Si(111) with singly terminated top-layer atoms (5.2 per nm² carrying Br instead of H, any others keeping H), recoil ejection of SiBr from the surface, kick along the outward normal to the group SiBr as a whole, which has 3 Si-Si bonds to the surface and whose Si lies 2.23 Å below the highest atom, 1.15 nm² cell at 0 K, one trajectory after a recoil of 16.42 eV / r2SCAN molecular dynamics / pull-back force on SiBr at 82.49 fs 1.61 eV/Å / pull-back force on SiBr at 95.69 fs 1.02 eV/Å